Calculated properties

formula & symmetry & case & theory & remark & result \\
\hline
NbNO & C2/m & - & r2SCAN & - & theoretical density 5.032 g/cm3; mean NN distance 1.925 Å; cell parameter a 13.06 Å; cell length b 3.851 Å; lattice constant c 6.776 Å; conventional unit-cell parameter β 107.8 degrees \\
aragonite calcium carbonate & - & (0 0 1) face, 4.0 Å film & MS-PBEl & - & electron affinity 1.02 eV \\
PbClBr & Pnma & - & vdW-DF3-opt2 & doubtful: it includes the strain energy of another functional's geometry & enthalpy of formation -1.29 eV per atom \\
AgGaS$_5$Zn$_3$ & P1, triclinic & - & HSE06 & - & computed maximum bandgap in the neighbourhood of the Fermi energy 2.863 eV; computed gap between the highest occupied and lowest unoccupied levels 2.863 eV \\
Co$_4$Mo$_3$NbSi$_4$ & Pm, monoclinic & - & HSE06 & - & volume 12.4 Å³ per atom \\
Heusler NiRh$_2$Sn & - & point defect Fe$_{Ni}$, 1 in 8 & r2SCAN & doubtful: the cells may be in different spin or electronic states, so their differences needn't come from the stated change & DOS near E$_F$ (about ±0.4 eV) 0.762 states/eV per atom; near-E$_F$ spin polarization -61.47 %; total spin moment per cell 12.78 μB \\
CFe$_3$Mg & Pm$\bar{3}$m, cubic & - & PBEsol & - & magnetization M 0.81 μB per atom \\
Cs2SrZn2Se4 & C2/m & - & r2SCAN & - & enthalpy of formation -1.41 eV per atom \\